First-principles data

## ilmenite nickel titanium trioxide, (10-14) face, O-terminated, with 2 O beneath, from the bulk band edges
hybrid DFT (HSE06) results
electron affinity (EA): 3.54 eV

## triclinic C18H10N4O4Zn [P-1, No. 2], (01-1) face, terminated by half a plane of C, with H beneath
r²SCAN+rVV10 results
direction-averaged surface stress (tensile positive): 0.1 N/m

## double perovskite Cs2NaInF6, (111) face, terminated by half a plane of Na, with CsF3 beneath, from the bulk band edges
hybrid DFT (HSE06) results
VBM depth below vacuum: 8.08 eV

## monoclinic zirconium triselenide [P2_1/m, No. 11], As_Se, site 2e at 0.61 0.25 0.83
hybrid DFT (HSE06) results
E(0/+1) - E_VBM: 0.12 eV
donor ionization energy (0/+1): 0.92 eV
acceptor ionization energy (-1/0): 0.55 eV
E_CBM - E(-1/0): 0.49 eV